DFT results

CuIn4 (C2/m), at 3 GPa
functional: PBEsol
longest distance from Cu to its first shell of neighbours: 2.682 Å
change in volume: -5.049 %

Ag3Cu3Sn2 (Amm2), -2% biaxial strain in the (010) plane
functional: PBE
longest distance from Cu to its first shell of neighbours: 3.414 Å
strain normal to the (010) plane: 3.054 %

Pd3AuCu4 (Pmm2), uniaxial [001] strain of -3%
functional: PBEsol
longest distance from Cu to its first shell of neighbours: 2.725 Å

Ni3AuCu2Sn2 (Pm), -2.4% (001) biaxial strain
functional: PBEsol
longest distance from Cu to its first shell of neighbours: 3.293 Å

Cu4In3AlO8 (C2/m), -0.75% (001) biaxial strain
functional: PBEsol
longest distance from Cu to its first shell of neighbours: 1.853 Å
strain normal to the (001) plane: 0.757 %

Ag2CuSn (Pmn21)
functional: PBEsol
longest distance from Cu to its first shell of neighbours: 2.929 Å

ScBa2Cu3O7 (Pmmm), at 2 GPa
functional: PBEsol
longest distance from Cu to its first shell of neighbours: 1.927 Å
change in volume: -1.532 %

Ag5CuSn2 (Pm), uniaxial [010] strain of -2%
functional: r²SCAN
longest distance from Cu to its first shell of neighbours: 3.129 Å
mean transverse strain: 0.815 %

CuZr (Cm), -1.5% (010) biaxial strain
functional: PBE
longest distance from Cu to its first shell of neighbours: 3.221 Å
strain normal to the (010) plane: 1.513 %

Hf4CoCu (C2/m), uniaxial [010] strain of -0.75%
functional: PBE
longest distance from Cu to its first shell of neighbours: 3.194 Å
mean transverse strain: 0.243 %

CuInAl (Amm2), uniaxial [100] strain of +1.5%
functional: PBE
longest distance from Cu to its first shell of neighbours: 2.840 Å
mean transverse strain: -0.526 %

CaCuOS (Pmmm)
functional: PBE
longest distance from Cu to its first shell of neighbours: 2.237 Å

AgCu3Ni2Sn2 (Amm2), at 12 GPa
functional: PBE
longest distance from Cu to its first shell of neighbours: 2.831 Å
change in volume: -7.911 %

Cu2FeSiTe4 (Fmm2), +1.6% (001) biaxial strain
functional: PBEsol
longest distance from Cu to its first shell of neighbours: 2.539 Å
strain normal to the (001) plane: -1.926 %

Cu3Al5 (Pmm2), uniaxial [001] strain of -0.75%
functional: PBE
longest distance from Cu to its first shell of neighbours: 2.867 Å
mean transverse strain: 0.353 %

LuCu6Al6 (Immm)
functional: PBE
longest distance from Cu to its first shell of neighbours: 2.724 Å

Cu6AlGe (Pmm2), -1% (100) biaxial strain
functional: PBEsol
longest distance from Cu to its first shell of neighbours: 2.595 Å
strain normal to the (100) plane: 0.752 %

AgCuPdSn (Pm), -1.2% (100) biaxial strain
functional: r²SCAN
longest distance from Cu to its first shell of neighbours: 3.092 Å
strain normal to the (100) plane: 1.554 %

CsAuCuCl3 (Ama2)
functional: PBE
longest distance from Cu to its first shell of neighbours: 2.263 Å

CuCl2 (Pnnm)
functional: rev-vdW-DF2
longest distance from Cu to its first shell of neighbours: 2.267 Å

IrCoCu4Al6 (P2/m), at 4 GPa
functional: PBEsol
longest distance from Cu to its first shell of neighbours: 2.422 Å
change in volume: -2.671 %

AgCuS (Cmcm), -1.5% (001) biaxial strain
functional: PBE
longest distance from Cu to its first shell of neighbours: 2.273 Å
strain normal to the (001) plane: 1.311 %

CuGe3Te4 (Cmmm), at 2 GPa
functional: PBE
longest distance from Cu to its first shell of neighbours: 2.826 Å
change in volume: -3.409 %

InCu7O4 (P2/m), -1% uniaxial strain along [001]
functional: PBEsol
longest distance from Cu to its first shell of neighbours: 1.858 Å
mean transverse strain: 0.577 %

beta-Cu2P2O7 (C2/m), +0.5% (100) biaxial strain
functional: PBEsol
remark: not the ground state
longest distance from Cu to its first shell of neighbours: 1.980 Å
strain normal to the (100) plane: -0.343 %

CuCo2InO4 (C2/m), -1% biaxial strain in the (001) plane
functional: PBEsol
longest distance from Cu to its first shell of neighbours: 2.016 Å
strain normal to the (001) plane: 0.936 %

LiCuInS3 (Imm2), at 3 GPa
functional: PBE
longest distance from Cu to its first shell of neighbours: 2.318 Å
change in volume: -5.068 %

IrNi5Cu2Al8 (Cmmm)
functional: PBEsol
longest distance from Cu to its first shell of neighbours: 2.518 Å

Ba2LaCu3O7 (Pmmm)
functional: PBEsol
longest distance from Cu to its first shell of neighbours: 2.146 Å

Co5Cu3 (Fmm2)
functional: PBEsol
longest distance from Cu to its first shell of neighbours: 2.513 Å

Cu2NiSn (Pm), uniaxial [100] strain of +0.5%
functional: PBEsol
longest distance from Cu to its first shell of neighbours: 2.872 Å
mean transverse strain: -0.175 %

Pd2Au3Cu2Si3 (P2/m), +1.6% uniaxial strain along [010]
functional: PBEsol
longest distance from Cu to its first shell of neighbours: 2.882 Å
mean transverse strain: -0.736 %